Calculated properties

At the r2SCAN ΔSCF level, an O atom (neighbours Zn at 1.96 Å (which has 4 O), In at 2.18 Å (6 O), In at 2.26 Å (6 O), In at 2.38 Å (6 O); 3.27 Å from the defect) at an O vacancy (charge 0; the missing O was bonded to 1 In and 3 Zn; nearest metals Zn at 1.8 Å, Zn at 1.8 Å, Zn at 1.8 Å, In at 2.2 Å and Zn at 3.1 Å) in amorphous In-Zn oxide (In:Zn = 1:3) (remark: not checked against measurements; a learned potential made the glass; includes a lasting rearrangement of the glass) shows a ΔBE(O 1s) relative to the O mean in the defect-free film of -0.54 eV.